Computed values

Compound, Case, Method, Remark, "Energy of reaction of ½F2 with the oxygen vacancy of charge 0 to give a filled site of charge +1 (Fermi level at the bottom of the conduction band, negative if energetically favourable) [eV]", "Energy of reaction of ½F2 with the oxygen vacancy of charge +2 to give a filled site of charge +1 (Fermi level at the bottom of the conduction band, negative if energetically favourable) [eV]"
F_O in a-InGaZnO4 (cooling rate 3 K/ps), "at an O site originally bonded to Ga at 1.89 Å, Ga at 1.89 Å, Ga at 1.92 Å", HSE, a learned potential made the glass; not checked against measurements; one site in one model; includes a lasting rearrangement of the glass, -4.68, -3.09